First-principles data

According to LDA, Hf2TiMnAl3 [P6mm] (remark: doubtful) has a ΔH_mix relative to Hf2Ti2Al3 (P6/mmm) and Hf2Mn2Al3 (P6/mmm) of -39.94 meV per atom.